hexagonal Zr₅CuPb₃ in P6₃/mcm was studied in r²SCAN, where its formation energy equals -0.4 eV/atom.

tetragonal TiNbN₂ in P4/mmm was studied in r²SCAN, where its volume equals 10 Å³/atom.

La3MnGaSe7 in P63 was studied in HSE06, where its computed band gap equals 2.6 eV.

Within r²SCAN, hexagonal Hf₂Al₃C₄ in P6₃/mmc is found to have a density of 7.65 g/cm³, an energy above competing phases of 0 meV/atom, a cohesive energy of 6.61 eV/atom and a states at Fermi level of 0.09 per eV per atom.

The (110) surface plane of orthorhombic In₃PTe₃ in Pmn2₁ was studied in r²SCAN, where its adsorption energy of H2O by r2SCAN equals -0.90 eV, its adsorption energy of NH3 by r2SCAN equals -1.20 eV and its adsorption energy of H2O less that of NH3 by r2SCAN equals 0.30 eV.

Within r²SCAN, tetragonal Tl₂HgSnSe₄ in I4̄2m is found to have a net magnetic moment of 0.0 μB/atom.

monoclinic La₂PtGe in P2₁/m was studied in r²SCAN+rVV10, where its volume equals 26 Å³/atom.

The (110) surface plane of tetragonal Sc₂Ir₅B₃ in P4/mbm was studied in r²SCAN, where its work function equals 4.4 eV.

Co16MnGe7O32 in P1 was studied in HSE06, where its volume equals 10 Å³/atom.

The (001) surface plane of stannite Ag₂CdGeSe₄ in I4̄2m was studied in r²SCAN (remark: may be polar), where its surface energy equals 0.9 J/m2.

monoclinic Ca₃MoO₆ in P2₁/c was studied in r²SCAN, where its density equals 4.06 g/cm³, its energy above competing phases equals 8 meV/atom and its cohesive energy equals 5.83 eV/atom.

trigonal TcAl₁₅C₈ in P3m1 was studied in r²SCAN, where its formation energy equals 0.0 eV/atom.

Within r²SCAN, the (0001) surface of WRh3 in P63/mmc is found to have a surface energy of 2.6 J/m2.

monoclinic Cs₁₂SrHg₁₁Sb₁₂Se₃₆ in Cm was studied in HSEsol, where its net magnetic moment equals 0.0 μB/atom.

Within r²SCAN+rVV10, monoclinic Ba₅Si₈O₂₁ in C2/c is found to have a density of 3.95 g/cm³, an energy above competing phases of 5 meV/atom and a cohesive energy of 6.45 eV/atom. Experimentally, Ba5Si8O21 (C2/c) has a density of 3.93 g/cm³ (Eu-doped).

Within HSE06, Ba6ScCr(BO3)6 in R-3 is found to have a volume of 13 Å³/atom.